DFT results

## CePtAl [Pnma]
r2SCAN meta-GGA results
calculated electronic band gap: 0.00 eV

## Cs2Sc2ZrS6 [C2/m]
r2SCAN+rVV10 results
calculated electronic band gap: 1.85 eV